Simulation summary

We ran RPBE+U on BaCaTiRuO6 in Pmmm (remark: doubtful: it includes the strain energy of another functional's geometry) and found that its energy of mixing ΔE_mix (reference states: Ba2TiRuO6 and Ca2TiRuO6, both in space group P4/mmm) is 5.697 meV/atom.